ωB97M-V//r2SCAN+rVV10 run on F-terminated m-ZrO2(-111) (18.0 F nm⁻²), reaction ZrCl2* + 2 F* → Zr vacancy + ZrF2Cl2(g) at a top Zr atom (originally bonded to 6 F; already out on the surface, 6.4 Å from its lattice site), with surface reconstruction, 1.33 nm² surface cell (remark: not checked against measurements; the surface has many rebuilt forms, and lower ones may exist; the surface is metastable, as it has a lower form) finished: energy required for desorption of the etch product = 2.48 eV
r2SCAN+rVV10 run on (01-12) InF3 surface, reaction In(DME)* + 3 F* → In vacancy + InF3(DME)(g) (DME = 1,2-dimethoxyethane) at a top In atom (originally bonded to 6 F), 1.17 nm² surface cell (remark: not checked against measurements) finished: energy required for desorption of the etch product = 4.70 eV
RPBE//r2SCAN+rVV10 run on clean NiO(100) surface, reaction NiCl2(CO)* + 2 H* (on O) → Ni vacancy holding 2 H + NiCl2(CO)(g) at a top Ni atom (originally bonded to 5 O), 1.38 nm² surface cell (remark: not checked against measurements; a state may be metastable; another spin state is close in energy) finished: energy required for desorption of the etch product = 1.49 eV
HSE06-D3(BJ)//r2SCAN+rVV10 run on (111) BaF2 surface, reaction Ba(NMe2)* + F* → Ba vacancy + BaF(NMe2)(g) at a top Ba atom (originally bonded to 7 F), 1.48 nm² surface cell (remark: not checked against measurements) finished: energy required for desorption of the etch product = 5.42 eV
rev-vdW-DF2//r2SCAN+rVV10 run on β-ZrF4 (100) surface, reaction Zr(acnac)3* + F* → Zr vacancy + ZrF(acnac)3(g) (acnac = 4-iminopent-2-en-2-olate) at a top Zr atom (originally bonded to 6 F), 1.54 nm² surface cell (remark: not checked against measurements; a state may be metastable; crowded by its periodic images) finished: energy required for desorption of the etch product = 2.44 eV
HSE06-D3(BJ)//r2SCAN+rVV10 run on (110) CuCl surface, reaction Cu(en)* + Cl* → Cu vacancy + CuCl(en)(g) (en = ethylenediamine) at a top Cu atom (originally bonded to 3 Cl), 1.60 nm² surface cell (remark: not checked against measurements; the whole slab distorted, so it may not be the real surface) finished: energy required for desorption of the etch product = 1.77 eV
rev-vdW-DF2//r2SCAN+rVV10 run on (110) MgF2 surface, reaction Mg(dmae)2* → Mg vacancy + Mg(dmae)2(g) (dmae = 2-dimethylaminoethoxide) at a top Mg atom (originally bonded to 5 F), 1.58 nm² surface cell (remark: not checked against measurements; a state may be metastable) finished: energy required for desorption of the etch product = 5.49 eV
HSE06-D3(BJ)//r2SCAN+rVV10 run on clean MgO(100) surface, reaction Mg(OiPr)2* + 2 H* (on O) → Mg vacancy holding 2 H + Mg(OiPr)2(g) at a top Mg atom (originally bonded to 5 O), 1.41 nm² surface cell (remark: not checked against measurements; a state may be metastable) finished: energy required for desorption of the etch product = 4.65 eV
ωB97M-V//r2SCAN+rVV10 run on ZnF2(110) with a single extra ZnF2 formula unit, reaction Zn(Me2amd)* + F* → ZnF(Me2amd)(g) (Me2amd = N,N'-dimethylacetamidinate) at the added Zn atom (originally bonded to 5 F), 1.65 nm² surface cell (remark: not checked against measurements) finished: energy required for desorption of the etch product = 2.87 eV
r2SCAN+rVV10 run on bare bixbyite-type In2O3(111), reaction InCl3(THF)2* + 3 H* (on O) → In vacancy holding 3 H + InCl3(THF)2(g) at a top In atom (originally bonded to 5 O), 1.78 nm² surface cell (remark: not checked against measurements; a state may be metastable) finished: energy required for desorption of the etch product = 2.97 eV
ωB97M-V//r2SCAN+rVV10 run on AgCl(100), reaction Ag(py)* + Cl* → Ag vacancy + AgCl(py)(g) (py = pyridine) at a top Ag atom (originally bonded to 4 Cl), 1.81 nm² cell (remark: not checked against measurements; the whole slab distorted, so it may not be the real surface) finished: energy required for desorption of the etch product = 2.68 eV
r2SCAN+rVV10 run on fivefold site of GaF3(01-12), reaction GaBr* + 2 F* → Ga vacancy + GaF2Br(g) at a top Ga atom (originally bonded to 5 F), 2.01 nm² surface cell (remark: not checked against measurements; a state may be metastable) finished: energy required for desorption of the etch product = 4.43 eV